Simulation summary

Task: estimate the transition-state theory on ωB97M-V//r2SCAN+rVV10 result for the reaction O-Zr(C5H5)(NMe2)2* → O-Zr(C5H5)(NMeCH2)* + HNMe2 (hydrogen transfer between ligands; following O-H* + ZrCp(NMe2)3 → O-Zr(C5H5)(NMe2)2* + HNMe2; the grafted Zr is bonded to one O of the surface) on hydroxylated α-cristobalite SiO₂(101) with 4.9 single silanols per nm² (1.63 nm² cell) (remark: not checked against measurements).
Answer: log10 of the rate constant of crossing the barrier in s⁻¹ (100 °C) -7.4, log10 of the rate constant of crossing the barrier in s⁻¹ (200 °C) -3.0, log10 of the rate constant of crossing the barrier in s⁻¹ (300 °C) -0.2 and log10 of the rate constant of crossing the barrier in s⁻¹ (400 °C) 1.8

Task: estimate the transition-state theory on HSE06-D3(BJ)//r2SCAN+rVV10 with a CCSD(T) cluster correction result for the etch step (*N)2(*NH)GeF + HF(g) + H2O(g) → (*N)2GeF2···*NH2 + H2O(g) (HF adding across the Ge-N back bond (to *NH), with H2O as the proton's relay; Ge in place of the reacting Si atom) on NH₂/NH-terminated β-Si₃N₄(0001) (6.0 NH₂/nm², 6.0 NH/nm²) (1.50 nm² cell) (remark: r2SCAN+rVV10 missed its lab check on barriers).
Answer: log10 of the rate constant of crossing the barrier in s⁻¹ (from the adsorbed state, 25 °C) -9.4, log10 of the rate constant of crossing the barrier in s⁻¹ (from the adsorbed state, 250 °C) -0.3 and log10 of the rate constant of crossing the barrier in s⁻¹ (from the adsorbed state, 600 °C) 4.5

Q: What does transition-state theory on HSE06-D3(BJ)//r2SCAN+rVV10 give for the reaction O-H* + O-GaMe2* → (O)2GaMe* + CH4 (later ligand exchange; following O-H* + GaMe3 → O-GaMe2* + CH4; the grafted Ga is bonded to two O of the surface) on a-InGaZnO₄ with 6.9 OH/nm² (1.16 nm² cell) (remark: r2SCAN+rVV10 missed its lab check on barriers; one patch of a glass that a learned potential made; other bonds change too)?
A: The log10 of the rate constant of crossing the barrier in s⁻¹ (100 °C) is -5.8, the log10 of the rate constant of crossing the barrier in s⁻¹ (200 °C) is -1.9, the log10 of the rate constant of crossing the barrier in s⁻¹ (300 °C) is 0.7 and the log10 of the rate constant of crossing the barrier in s⁻¹ (400 °C) is 2.5.

Task: estimate the transition-state theory on rev-vdW-DF2//r2SCAN+rVV10 result for the reaction Si2H6(g) → SiH3* + SiH3* (dissociative adsorption) at the two atoms of one dimer (bare Si and bare Si) on otherwise H-covered Si0.5Ge0.5(001)-2×1, strained to the lattice of Si (−2.0%) (2.36 nm² cell) (remark: r2SCAN+rVV10 missed its lab check on barriers; a lower path may exist; one random arrangement of the alloy).
Answer: log10 of the rate constant of crossing the barrier in s⁻¹ (from the adsorbed state, 800 °C) 9.3 and log10 of the rate constant of crossing the barrier in s⁻¹ (from the adsorbed state, 1000 °C) 9.8

Task: estimate the transition-state theory on r2SCAN+rVV10 result for the reaction GeCl4(g) + H* → GeCl3* + HCl(g) (exchange with a surface group; the two bonds swap partners) at a surface Si atom on hydrogen-terminated Si(110) surface (1.25 nm² cell) (remark: not checked against measurements).
Answer: log10 of the rate constant of crossing the barrier in s⁻¹ (from the adsorbed state, 800 °C) 2.4

Q: What does transition-state theory on HSE06-D3(BJ)//r2SCAN+rVV10 give for the reaction N-GaMe2* + NH3 → N-GaMe(NH2)* + CH4 (co-reactant's ligand exchange; following N-H* + GaMe3 → N-GaMe2* + CH4; the grafted Ga is bonded to one N and one NH2 of the surface) on NH₂/H-terminated GaN(101̄0), with one NH₂ per surface Ga and one H per surface N (0.99 nm² cell) (remark: r2SCAN+rVV10 missed its lab check on barriers)?
A: The log10 of the rate constant of crossing the barrier in s⁻¹ (from the adsorbed state, 300 °C) is -4.3 and the log10 of the rate constant of crossing the barrier in s⁻¹ (from the adsorbed state, 400 °C) is -1.7.

Task: estimate the transition-state theory on ωB97M-V//r2SCAN+rVV10 result for the ligand transfer F* + AlCl(CH3)2 → CH3* + AlFCl(CH3), which hands CH3 to a top Ga atom (originally bonded to 5 F) on GaF3(01-12) at its fivefold site (2.01 nm² cell) (remark: r2SCAN+rVV10 missed its lab check on barriers; the products lie above the transition state).
Answer: log10 of the rate constant of crossing the barrier in s⁻¹ (from the adsorbed state, 150 °C) 6.9, log10 of the rate constant of crossing the barrier in s⁻¹ (from the adsorbed state, 250 °C) 7.8 and log10 of the rate constant of crossing the barrier in s⁻¹ (from the adsorbed state, 350 °C) 8.3

Q: What does transition-state theory on RPBE//r2SCAN+rVV10 give for the ligand transfer F* + Hhfac → hfac* + HF, which hands hfac to a top Al atom (originally bonded to 6 F) on six-coordinate site of α-AlF₃(011̄2) (1.92 nm² cell) (remark: r2SCAN+rVV10 missed its lab check on barriers)?
A: The log10 of the rate constant of crossing the barrier in s⁻¹ (from the adsorbed state, 150 °C) is -9.5, the log10 of the rate constant of crossing the barrier in s⁻¹ (from the adsorbed state, 250 °C) is -5.2 and the log10 of the rate constant of crossing the barrier in s⁻¹ (from the adsorbed state, 350 °C) is -2.2.

Task: estimate the transition-state theory on HSE06-D3(BJ)//r2SCAN+rVV10 result for the reaction Cl* + H* → HCl(g) (recombinative desorption) at the two atoms of one dimer (Si-Cl and Si-H) on otherwise clean silicon(001)-2×1 with one arsenic atom in the nearest like top site not bonded to the site (2.36 nm² cell) (remark: r2SCAN+rVV10 missed its lab check on barriers; the products lie above the transition state; the saddle may be that of another motion).
Answer: log10 of the rate constant of crossing the barrier in s⁻¹ (400 °C) -5.5, log10 of the rate constant of crossing the barrier in s⁻¹ (600 °C) -0.8, log10 of the rate constant of crossing the barrier in s⁻¹ (800 °C) 2.1 and log10 of the rate constant of crossing the barrier in s⁻¹ (1000 °C) 4.1

Task: estimate the transition-state theory on RPBE//r2SCAN+rVV10 result for the reaction O-HfCl3* + H2O → O-HfCl2(OH)* + HCl (co-reactant's ligand exchange; following O-H* + HfCl4 → O-HfCl3* + HCl; the grafted Hf is bonded to two O and one OH of the surface) on hydroxylated m-ZrO₂(001) with 7.5 bridging OH groups per nm² (1.07 nm² cell) (remark: r2SCAN+rVV10 missed its lab check on barriers; a higher saddle may lie on the way; a lower path may exist; other bonds change too; the barrier may be largely the molecule's release from another site; the products lie above the transition state).
Answer: log10 of the rate constant of crossing the barrier in s⁻¹ (from the adsorbed state, 400 °C) 2.8

Task: estimate the transition-state theory on HSE06-D3(BJ)//r2SCAN+rVV10 result for the reaction C2H5* → H* + C2H4(g) (β-hydride elimination; the group's β H atom goes to the Si atom that bore the alkyl) at two neighbouring atoms of a step's edge (Si-C2H5 and Si-H) on 4H-SiC(0001̄) with bilayer-height steps and H termination away from the reaction site (2.62 nm² cell) (remark: not checked against measurements).
Answer: log10 of the rate constant of crossing the barrier in s⁻¹ (1100 °C) 1.5, log10 of the rate constant of crossing the barrier in s⁻¹ (1350 °C) 3.4 and log10 of the rate constant of crossing the barrier in s⁻¹ (1600 °C) 4.8

Q: What does transition-state theory on HSE06-D3(BJ)//r2SCAN+rVV10 give for the reaction PH3(g) → PH2* + H* (dissociative adsorption) at the two atoms of one dimer (bare Si and bare Si) on uncovered Si₀.₂₅Ge₀.₇₅(001) growth surface with 2×1 surface symmetry (2.51 nm² cell) (remark: r2SCAN+rVV10 missed its lab check on barriers; one random arrangement of the alloy)?
A: The log10 of the rate constant of crossing the barrier in s⁻¹ (from the adsorbed state, 300 °C) is 5.8, the log10 of the rate constant of crossing the barrier in s⁻¹ (from the adsorbed state, 400 °C) is 6.7 and the log10 of the rate constant of crossing the barrier in s⁻¹ (from the adsorbed state, 500 °C) is 7.5.

Task: estimate the transition-state theory on RPBE//r2SCAN+rVV10 result for the reaction O-H* + HfCl4 → O-HfCl3* + HCl (first ligand exchange) on OH/H-terminated GaAs(110), with one OH per surface Ga and one H per surface As (1.35 nm² cell) (remark: r2SCAN+rVV10 missed its lab check on barriers; the products lie above the transition state).
Answer: log10 of the rate constant of crossing the barrier in s⁻¹ (from the adsorbed state, 100 °C) 7.0 and log10 of the rate constant of crossing the barrier in s⁻¹ (from the adsorbed state, 200 °C) 8.3

Q: What does transition-state theory on r2SCAN+rVV10 give for the ligand transfer F* + TiCl4 → Cl* + TiFCl3, which hands Cl to a top Hf atom (originally bonded to 5 F and 1 O) on amorphous HfO2 with 6.7 F per nm² (1.19 nm² cell) (remark: this method missed its lab check on barriers; a higher saddle may lie on the way; a lower path may exist; a more strongly bound state lies off this path; much of the barrier may be the way back from a partly reacted state; one patch of a glass that a learned potential made; the barrier may be largely the molecule's release from another site; the products lie above the transition state; the surface is metastable, as it has a lower form)?
A: The log10 of the rate constant of crossing the barrier in s⁻¹ (from the adsorbed state, 150 °C) is 3.1, the log10 of the rate constant of crossing the barrier in s⁻¹ (from the adsorbed state, 250 °C) is 5.0 and the log10 of the rate constant of crossing the barrier in s⁻¹ (from the adsorbed state, 350 °C) is 6.4.

Task: estimate the transition-state theory on RPBE//r2SCAN+rVV10 result for the etch step *MoO2 + *O → MoO3(g) (the Mo is an adatom, and takes O from the terrace) on Mo(110) at a terrace loading of 0.9 O/nm² (1.12 nm² cell) (remark: not checked against measurements; its electronic state is in doubt; the products lie above the transition state).
Answer: log10 of the rate constant of crossing the barrier in s⁻¹ (25 °C) -3.8, log10 of the rate constant of crossing the barrier in s⁻¹ (250 °C) 3.5 and log10 of the rate constant of crossing the barrier in s⁻¹ (600 °C) 7.5

Q: What does transition-state theory on rev-vdW-DF2//r2SCAN+rVV10 give for the reaction N (adatom) + Sb (top layer) → N (top layer) + Sb (adatom) (an adatom's exchange into the top layer) on clean Si(001)-2×1 whose outermost atomic layer is Sb (2.36 nm² cell) (remark: not checked against measurements)?
A: The log10 of the rate constant of crossing the barrier in s⁻¹ (from an intermediate, 400 °C) is 8.8, the log10 of the rate constant of crossing the barrier in s⁻¹ (from an intermediate, 600 °C) is 9.6, the log10 of the rate constant of crossing the barrier in s⁻¹ (from an intermediate, 800 °C) is 10.2 and the log10 of the rate constant of crossing the barrier in s⁻¹ (from an intermediate, 1000 °C) is 10.6.

Task: estimate the transition-state theory on RPBE//r2SCAN+rVV10 result for the reaction Cl* + H* → HCl(g) (recombinative desorption) at the two atoms of one dimer (Ge-Cl and Ge-H) on otherwise Cl-covered Ge(001)-2×1 (2.56 nm² cell) (remark: r2SCAN+rVV10 missed its lab check on barriers; the products lie above the transition state).
Answer: log10 of the rate constant of crossing the barrier in s⁻¹ (300 °C) 1.6, log10 of the rate constant of crossing the barrier in s⁻¹ (400 °C) 3.3 and log10 of the rate constant of crossing the barrier in s⁻¹ (500 °C) 4.6

Task: estimate the transition-state theory on r2SCAN+rVV10 result for the reaction N-H* + AlBr3 → N-AlBr2* + HBr (first ligand exchange) on AlN(10-10), with one NH2 on each top Al and one H on each top N (0.93 nm² cell) (remark: this method missed its lab check on barriers; the products lie above the transition state).
Answer: log10 of the rate constant of crossing the barrier in s⁻¹ (from the adsorbed state, 100 °C) 5.1, log10 of the rate constant of crossing the barrier in s⁻¹ (from the adsorbed state, 200 °C) 6.5, log10 of the rate constant of crossing the barrier in s⁻¹ (from the adsorbed state, 300 °C) 7.4 and log10 of the rate constant of crossing the barrier in s⁻¹ (from the adsorbed state, 400 °C) 8.1

Q: What does transition-state theory on HSE06-D3(BJ)//r2SCAN+rVV10 give for the reaction GeH4(g) → GeH3* + H* (dissociative adsorption) at the two atoms of one dimer (bare Si and bare Si) on clean Si(001)-(2×1) with a single substitutional Sb in the top layer, at the nearest equivalent site not directly bonded to the reaction site (2.36 nm² cell) (remark: r2SCAN+rVV10 missed its lab check on barriers)?
A: The log10 of the rate constant of crossing the barrier in s⁻¹ (from the adsorbed state, 800 °C) is 10.7 and the log10 of the rate constant of crossing the barrier in s⁻¹ (from the adsorbed state, 1000 °C) is 10.9.

Task: estimate the transition-state theory on HSE06-D3(BJ)//r2SCAN+rVV10 with a ωB97M-V cluster correction result for the reaction Cl* + H* → HCl(g) (recombinative desorption) at the two atoms of one dimer (Ge-Cl and Sn-H) on H/Ge(001)-(2×1), H-covered everywhere but the reaction site (2.56 nm² cell) (remark: r2SCAN+rVV10 missed its lab check on barriers; the products lie above the transition state).
Answer: log10 of the rate constant of crossing the barrier in s⁻¹ (300 °C) -2.8, log10 of the rate constant of crossing the barrier in s⁻¹ (400 °C) -0.5 and log10 of the rate constant of crossing the barrier in s⁻¹ (500 °C) 1.3

Q: What does transition-state theory on r2SCAN+rVV10 give for the ligand transfer F* + HCOOH → HCOO* + HF, which hands HCOO to a top Ga atom (originally bonded to 3 F and 2 O) on fluorinated β-Ga₂O₃(010), θ(F) = 11.6 nm⁻² (1.37 nm² cell) (remark: this method missed its lab check on barriers; a lower path may exist; the barrier may be largely the molecule's release from another site; the saddle may be that of another motion; the surface is metastable, as it has a lower form)?
A: The log10 of the rate constant of crossing the barrier in s⁻¹ (from the adsorbed state, 150 °C) is 0.7, the log10 of the rate constant of crossing the barrier in s⁻¹ (from the adsorbed state, 250 °C) is 3.0 and the log10 of the rate constant of crossing the barrier in s⁻¹ (from the adsorbed state, 350 °C) is 4.6.

Task: estimate the transition-state theory on r2SCAN+rVV10 result for the reaction SiH3* → SiH2* + H* (further dissociation; following SiH4 → SiH3* + H*; the grafted Si is bonded to three Rh of the surface) on uncovered Rh(111) surface (0.99 nm² cell) (remark: not checked against measurements; a higher saddle may lie on the way; a ligand had already left the adsorbed group, unlike in the equation; r2SCAN+rVV10's magnetism here may be an artefact; the starting fragment isn't quite the equation's).
Answer: log10 of the rate constant of crossing the barrier in s⁻¹ (100 °C) 8.4, log10 of the rate constant of crossing the barrier in s⁻¹ (200 °C) 9.5, log10 of the rate constant of crossing the barrier in s⁻¹ (300 °C) 10.3 and log10 of the rate constant of crossing the barrier in s⁻¹ (400 °C) 10.8

Task: estimate the transition-state theory on r2SCAN+rVV10 result for the reaction Cl* + H* → HCl(g) (recombinative desorption) at neighbouring atoms of two dimers in one row (Si-Cl and Si-H) on H-terminated Si(001)-(2×1) apart from the reaction site, with one P atom in the nearest equivalent top-layer site not bonded to the reaction site (no H on P, 2.36 nm² cell) (remark: this method missed its lab check on barriers; a lower path may exist; the products lie above the transition state).
Answer: log10 of the rate constant of crossing the barrier in s⁻¹ (400 °C) -8.1, log10 of the rate constant of crossing the barrier in s⁻¹ (600 °C) -3.0, log10 of the rate constant of crossing the barrier in s⁻¹ (800 °C) 0.1 and log10 of the rate constant of crossing the barrier in s⁻¹ (1000 °C) 2.3

Q: What does transition-state theory on RPBE//r2SCAN+rVV10 give for the reaction Et* + H* → C2H6 (ligand's removal by adsorbed hydrogen; following C2H6 → Et* + H*) on uncovered Ir(111) surface (1.02 nm² cell) (remark: not checked against measurements)?
A: The log10 of the rate constant of crossing the barrier in s⁻¹ (100 °C) is 5.6, the log10 of the rate constant of crossing the barrier in s⁻¹ (200 °C) is 7.2, the log10 of the rate constant of crossing the barrier in s⁻¹ (300 °C) is 8.3 and the log10 of the rate constant of crossing the barrier in s⁻¹ (400 °C) is 9.0.

Task: estimate the transition-state theory on rev-vdW-DF2//r2SCAN+rVV10 result for the reaction O-H* + SnI4 → O-SnI3* + HI (first ligand exchange) on OH-covered wurtzite ZnO(0001) with 5.6 bridging OH groups per nm² (1.08 nm² cell) (remark: r2SCAN+rVV10 missed its lab check on barriers; the polar slab has an unscreened field).
Answer: log10 of the rate constant of crossing the barrier in s⁻¹ (from an intermediate, 100 °C) -14.4, log10 of the rate constant of crossing the barrier in s⁻¹ (from an intermediate, 200 °C) -8.7, log10 of the rate constant of crossing the barrier in s⁻¹ (from an intermediate, 300 °C) -5.0 and log10 of the rate constant of crossing the barrier in s⁻¹ (from an intermediate, 400 °C) -2.4

Task: estimate the transition-state theory on RPBE//r2SCAN+rVV10 result for the reaction OMe* + H* → MeOH (ligand's removal by adsorbed hydrogen; following MeOH → OMe* + H*) on uncovered Ru(0001) surface (1.01 nm² cell) (remark: not checked against measurements).
Answer: log10 of the rate constant of crossing the barrier in s⁻¹ (100 °C) -2.9, log10 of the rate constant of crossing the barrier in s⁻¹ (200 °C) 0.6, log10 of the rate constant of crossing the barrier in s⁻¹ (300 °C) 2.9 and log10 of the rate constant of crossing the barrier in s⁻¹ (400 °C) 4.5

Q: What does transition-state theory on ωB97M-V//r2SCAN+rVV10 give for the reaction Ga (adatom) + Al (top layer) → Ga (top layer) + Al (adatom) (an adatom's exchange into the top layer) on clean AlN(10-10) (1.23 nm² cell) (remark: not checked against measurements)?
A: The log10 of the rate constant of crossing the barrier in s⁻¹ (1100 °C) is 2.5, the log10 of the rate constant of crossing the barrier in s⁻¹ (1350 °C) is 4.0 and the log10 of the rate constant of crossing the barrier in s⁻¹ (1600 °C) is 5.2.

Q: What does transition-state theory on RPBE//r2SCAN+rVV10 give for the reaction H* + H* → H2(g) (recombinative desorption) at neighbouring atoms of two dimers in one row (Si-H and Si-H) on Si(001)-(2×1)-H surface, one Ga atom located just below the surface reaction site (2.36 nm² cell) (remark: r2SCAN+rVV10 missed its lab check on barriers)?
A: The log10 of the rate constant of crossing the barrier in s⁻¹ (400 °C) is -0.4, the log10 of the rate constant of crossing the barrier in s⁻¹ (600 °C) is 2.7, the log10 of the rate constant of crossing the barrier in s⁻¹ (800 °C) is 4.7 and the log10 of the rate constant of crossing the barrier in s⁻¹ (1000 °C) is 6.1.